Calculated properties

compound, symmetry, theory, result
CdC2O4, P21/c, r2SCAN, volumetric mass density 4.03 g/cc; ΔE vs. competing phases 86 meV atom⁻¹; cohesion energy 5.23 eV per atom
ZnLuKTe3, Cmcm, r2SCAN+rVV10, magnetization M 0.0 μB/atom